(010) As2Ca2Cd surface in No. 36, t_film = 16.2 Å
functional: DFT-r2SCAN
EA: 2.43 eV